F on N's site next to In on Ga's site in wurtzite GaN in P63mc (charge +1, spin 1/2, about Cs symmetry) was studied in DD-PBE0 on HSE06 geometries (remark: this charge is never the stable one), where its total spin population on the F atoms equals 0.14 electrons, its total spin population on the Ga atoms equals 0.16 electrons, its total spin population on the In atoms equals 0.31 electrons and its total spin population on the N atoms equals 0.39 electrons.

F on O's site next to F on O's site in α-quartz GeO2 in P3121 (charge +1, spin 1/2, about C1 symmetry) was studied in PBEsol on HSE06 geometries (remark: this charge is never the stable one), where its total spin population on the F atoms equals 0.11 electrons, its total spin population on the Ge atoms equals 0.51 electrons and its total spin population on the O atoms equals 0.39 electrons.

The F-Ti pair (F(O)–Ti(Hf)) in ferroelectric orthorhombic HfO2 (0 charge state, spin-1/2, at the O site with 3 Hf neighbors at an average distance of 2.10 Å, near-C1 symmetry) was studied in HSE06 hybrid DFT (remark: the electron may be partly the host's own), where its total spin population on the F atoms equals 0.01 electrons, its total spin population on the Hf atoms equals 0.01 electrons, its total spin population on the O atoms equals 0.06 electrons and its total spin population on the Ti atoms equals 0.91 electrons.

The F-Ge pair (F(O)–Ge(Y)) in cubic Y2O3 (-1 charge state, spin-1/2, at the Y site with 6 O neighbors at an average distance of 2.28 Å, near-C1 symmetry) was studied in r2SCAN on HSE06 geometries, where its total spin population on the F atoms equals 0.00 electrons, its total spin population on the Ge atoms equals 0.53 electrons, its total spin population on the O atoms equals 0.30 electrons and its total spin population on the Y atoms equals 0.17 electrons.

Within DD-PBE0 on HSE06 geometries, the F-N pair (F(O)–N(O)) in zircon-type ZrSiO4 (spin-1/2 center with charge -1, near-Cs symmetry) (remark: this charge is never the stable one) is found to have a total spin population on the F atoms of 0.04 electrons, a total spin population on the N atoms of 0.00 electrons, a total spin population on the O atoms of 0.18 electrons, a total spin population on the Si atoms of 0.02 electrons and a total spin population on the Zr atoms of 0.76 electrons.